First-principles data

| crystal | symmetry | case | theory | remark | result |
|---|---|---|---|---|---|
| AlFe2V | Fm-3m, cubic | -3% uniaxial strain along [001] | GGA-PBEsol | - | lowest ω_opt(Γ) (< 0 if imaginary) 236.8 cm⁻¹ |
| Cu2KPBr | I4mm, tetragonal | at 2 GPa | DFT-LDA | - | N(E) within ~0.2 eV of E_F 0.254 states/eV per atom |
| Nb3TaO8 | P2/m, monoclinic | - | SevenNet-l3i5 (machine-learned potential) | - | average volume per atom 12.3 A^3/atom |
| BiSrTe2F | - | 2D slab | WC | - | m_e* 0.13 mₑ |
| SnTi2BaS6 | P4/mmm, tetragonal | - | GGA-PBEsol | doubtful | N(E) within ~0.2 eV of E_F 0.263 states/eV per atom |
| CuK2Sb | Cmcm, orthorhombic | - | GGA-PBEsol | - | m_h* (harmonic average over directions) 1.306 mₑ |
| In4P2AsSb | R3m, rhombohedral | - | r2SCAN+SOC | - | average volume per atom 28.7 A^3/atom |
| magnesium tin nitride | P3m1, trigonal | -3% biaxial strain in the (0001) plane, other dimensions held | WC | - | lowest ω_opt(Γ) (< 0 if imaginary) 112.8 cm⁻¹ |